According to diffusion Monte Carlo on cohesion (with LDA's fixed nodes), ScPS4 (space group P21/c) has an atomisation energy per atom calculated with diffusion QMC of 4.20 eV/atom. At the r2SCAN level, CaAgF₄(112) (space group I4/mcm) shows a valence band maximum below the vacuum level of 7.24 eV. According to r2SCAN, Y₂Zr₄O₁₁ (space group C2/m) has a formation energy from the elements of -3.78 eV/atom. According to r2SCAN, ordered Rb₀.₅Li₀.₅Cl (space group P3₁21) has a bulk modulus K of 18 GPa. At the r2SCAN level, VCo₄Be₂₀Al₅ (space group I4̄) shows a modulus of elasticity in shear of 152.4 GPa and an elastic modulus (E) of 343 GPa. According to r²SCAN+rVV10, Sc₂S₃ (space group Immm) has an average volume per atom of 21.3 Å³ per atom. According to r2SCAN, ScHf₂O₆ (space group P6̄2m) has a calculated bandgap of 0.00 eV. At the r²SCAN+U level, Ni₂O (space group Imma) shows a modulus of elasticity in shear of 49 GPa and an elastic modulus (E) of 130 GPa. According to r²SCAN+rVV10, SrSn₆ (space group R3̄m) has a magnetization M of 0.00 μ_B/atom. At the r²SCAN+DMFT at 600 K with a fixed double counting level, Ba₂FeCoZn₂As₄ (space group P4̄m2) (double counting: fixed, bands: r2scan, kelvin: 600) shows a magnetic-ion contribution to the states at the poorer edge of the DMFT gap (0 if there is no gap or a wide band sets it) of 0.00 %. At the r²SCAN+rVV10 level, ScMoSbO₆ (space group Pbca) shows a magnetization M of 0.00 μ_B/atom. At the r²SCAN+rVV10 level, Hg₂CdTe₂S(010) (space group Cmc2₁) shows a γ_surf of 0.30 J m-2.